First-principles data

## Cs2SnBr5Cl (space group I4mm)
optB88-vdW results
E_mix (ref. Cs2SnCl6 and Cs2SnBr6, both Fm-3m): 3.639 meV per atom